{"compound": "clean (10-10) surface of GaN", "system": "B atom (in B2H6; bonded to 3 H, and to N of the surface) of reacted B2H6 (rearranged), coverage 1.01 per nm²", "method": "r²SCAN ΔSCF on r²SCAN+rVV10 geometries", "remark": "not checked against measurements; other products may be lower", "B 1s binding energy shift relative to B bonded to 4 H and B in gas-phase B2H6 [eV]": -2.24, "initial-state B 1s CLS vs. B with 4 H and one B as nearest neighbors in B2H6 vapor [eV]": -0.13, "final-state contribution to the B 1s core-level shift relative to B bonded to 4 H and B in gas-phase B2H6 [eV]": -2.11}
{"compound": "bare (0001) face of beta-Si3N4", "system": "B atom (bonded to 4 H and B; 2.9 Å above the adsorbate-free surface's top heavy atom) of intact adsorbed B2H6, coverage 0.67 per nm²", "method": "HSE06 ΔSCF on r²SCAN+rVV10 geometries", "remark": "not checked against measurements; the surface is metastable, as it has a lower form; at best metastable, as a reacted form is lower", "B 1s binding energy shift relative to B bonded to 4 H and B in gas-phase B2H6 [eV]": -0.65}
{"compound": "4H-silicon carbide", "system": "B dopant on a C site complexed with antisite Si on the C sublattice (B_C–Si_C), 4H polytype, charge -1, on the C site with 4 Si at 1.89 Å, atom: B with 4 Si at 1.89 to 1.91 Å, part of the defect", "method": "r²SCAN ΔSCF", "remark": "such values missed their lab check, which had only other elements", "B 1s core-level binding energy shift relative to substitutional B on the Si site in charge state -1 [eV]": -3.92, "B 1s BE shift due to initial-state effects, relative to the B-on-Si defect at q = -1 [eV]": -3.64, "final-state relaxation contribution to the B 1s BE shift (reference: B on the Si sublattice at charge -1) [eV]": -0.28}
{"compound": "c-boron nitride", "system": "Mg dopant on a B site complexed with a vacant N site (Mg_B–Va_N), charge +2, atom: B with 3 N at 1.46 Å, 1.9 Å from the defect", "method": "PBEsol ΔSCF on r²SCAN geometries", "remark": "such values missed their lab check, which had only other elements; less sure, as charge may have moved towards the hole", "B 1s binding energy shift with respect to the pristine bulk [eV]": 1.61}